## GdOs2Si2 [I4/mmm]
PBEsol results
computed band-gap energy: 0.00 eV

## AgHg3BiO6 [R-3c]
SevenNet-l3i5+D3(BJ) (machine-learned potential) results
formation energy from the elements: -0.47 eV/atom

## Pd4Ga3Ge [R3], neutral boron interstitial defect, 32-atom cell
optB86b-vdW results
density of states N(E) averaged over approximately EF ± 0.4 eV: 0.300 states/eV per atom

## Ir2Rh9Pt [P4/mmm], neutral rhodium vacancy defect (site 4 of 4), 48-atom cell
r2SCAN results
average outward breathing displacement of the defect's nearest neighbours: -0.034 angstrom
maximum host-atom displacement: 0.057 angstrom

## NbPtSeSTe2, nanosheet
WC results
remark: doubtful: it includes the strain energy of another functional's geometry
ΔE_mix vs. isostructural 2D NbPtSe2Te2 and 2D NbPtS2Te2: 3.700 meV atom⁻¹

## CsLiPbSe2 [C2/m]
r2SCAN results
direction-averaged hole mass mh (harmonic mean): 1.745 m_e

## RuWO5 [Pmma]
PBEsol results
θD^el: 508.4 K

## ordered HgS0.5Se0.5 [I-42d], (110) slab, 8.5 Å film
HISS results
computed Eg^dir: 1.680 eV

## Y6Ga2Al [P-62m], (10-10) slab, 6.7 Å film
HSE06 results
computed band-gap energy: 0.00 eV

## InSb-IV [Cmcm]
LDA results
density of states N(E) averaged over approximately EF ± 0.4 eV: 0.368 states/eV per atom

## TiCrAl6 [P4/mmm], neutral chromium vacancy defect, 32-atom cell
BLYP results
density of states N(E) averaged over approximately EF ± 0.4 eV: 0.434 states/eV per atom
spin polarisation near the Fermi level: 0.55 %
net magnetic moment of the simulation cell (spin only): 3.633 Bohr magnetons
maximum spin magnetic moment on a single atom: 1.982 Bohr magnetons

## La4Sn2O [I4/mmm]
LDA results
density of states N(E) averaged over approximately EF ± 0.2 eV: 1.111 states/eV per atom